r2SCAN run on In4Al4P3As5 (space group Cm), Mg substituting for In (site 2 of 4), 1 in 8 finished: lattice parameter a = 13.61 Å, b = 4.039 Å, c = 14.39 Å, average nearest-neighbor distance at the 4-coordinate dopant site = 2.577 Å, volume change per atom = -0.505 %
LDA run on Ge2Sb2SeTe4 (space group Cm), Sn substituting for Sb (next to 2 Se and 4 Te), 1 in 8 (remark: doubtful: it includes the strain energy of another functional's geometry) finished: energy of substitution = -0.1 eV
r2SCAN+D3(BJ) run on tetragonal Mg4NbRh5(101) slab (space group P4/mmm, tetragonal), 12.2 Å slab finished: density of states within about 0.2 eV of the Fermi energy = 0.566 states/eV per atom
HSE06 run on Ru2Co3Ni (space group P3m1), (11-20) surface, 3.9 Å film finished: largest single-site spin moment (m_max) = 2.221 Bohr magnetons
SevenNet-l3i5 (machine-learned potential) run on Ba2Au2Sn (space group Immm), (100) surface, 9.5 Å film finished: surface energy per unit area = 0.4 J/m2
PBEsol run on ZrTiMo2Si4 (space group Pmm2), Ta substituting for Zr, 1 in 4 finished: energy of substitution = 0.1 eV
mBEEF run on monoclinic BaAuSbTe3 (space group P21/m, monoclinic), Bi substitutional on Te (next to 1 Au and 2 Sb), 1/12 substitution finished: energy of substitution = 0.8 eV
r2SCAN run on trigonal BaSrS2O8 (space group P-3m1, trigonal), N substitutional on O (1-fold site), 1/24 substitution finished: energy of substitution = 5.4 eV
r2SCAN run on tetragonal Pd12Au3Sb (space group P4/mmm, tetragonal), neutral Sb antisite on the Pd site (site 3 of 5), cell size N_atoms = 32 finished: density of states within about 0.4 eV of the Fermi energy = 0.810 states/eV per atom
SCAN+rVV10 run on trigonal Ta2W2S7Te (space group P3m1, trigonal), neutral S vacancy defect (site 5 of 7), relative to the pure elements, supercell of 36 atoms (remark: doubtful: it includes the strain energy of another functional's geometry) finished: energy of formation = 2.9 eV
LDA run on KYSiS4 (space group P21), Bi substituting for Si, 1 in 4 finished: cell spin magnetic moment = 0.996 Bohr magnetons, largest single-site spin moment (m_max) = 0.199 Bohr magnetons
vdW-DF3-opt1 run on Au3Cu2Zn3 (space group P-62m), (10-10) surface, 18.1 Å film finished: density of states within about 0.2 eV of the Fermi energy = 0.320 states/eV per atom
WC run on orthorhombic Ca2BN2F(001) slab (space group Pnma, orthorhombic), 9.9 Å slab finished: ionization potential = 4.2 eV
r2SCAN run on L12 AuCu3 (space group Pm-3m), Ti substituting for Au, 1 in 8 finished: density of states within about 0.4 eV of the Fermi energy = 0.358 states/eV per atom
SOGGA run on La4Cu3S4O4 (space group Fmm2) finished: density of states within about 0.4 eV of the Fermi energy = 0.426 states/eV per atom
r2SCAN run on RhPd3 (space group I4/mmm), Pt substituting for Pd (site 1 of 2), 1 in 24 finished: spin polarization P close to the Fermi level = -22.63 %
vdW-DF3-opt1 run on monoclinic Au4Cu2Zn3(010) slab (space group C2/m, monoclinic), 7.6 Å slab (remark: doubtful) finished: density of states within about 0.2 eV of the Fermi energy = 0.336 states/eV per atom
PET-OMAD-S (machine-learned potential) run on CaGeN (space group P4/nmm), neutral Ge-on-Ca antisite, 24-atom cell, from the pure elements finished: energy of formation = 3.8 eV
PBEsol run on TlPdF3 (space group Pm-3m), neutral F vacancy, 40-atom cell, from the pure elements finished: energy of formation = 2.9 eV
MACE-MPA-0 (machine-learned potential) run on hexagonal BaPtZn (space group P-6m2, hexagonal) finished: lowest optical phonon frequency at Γ (imaginary shown as negative) = 66.31 cm^-1
r2SCAN run on FePtCu (space group Imm2), (010) surface, 9.1 Å film finished: net spin moment = 1.2 μB/atom
vdW-DF3-opt2 run on Pb4Se3Te (space group P4/mmm), (110) surface, 15.5 Å film (remark: doubtful: it includes the strain energy of another functional's geometry) finished: surface energy per unit area = 0.3 J/m2
LDA run on cubic Ba2FeTaO6 (space group Fm-3m, cubic) (remark: not the ground state; doubtful: the moment doesn't fit the electron count, so bands are partly filled on this k-mesh) finished: largest single-site spin moment (m_max) = 3.915 Bohr magnetons
SevenNet-0 (machine-learned potential) run on CaCuAs (space group P-6m2) finished: lowest optical phonon frequency at Γ (imaginary shown as negative) = 67.33 cm^-1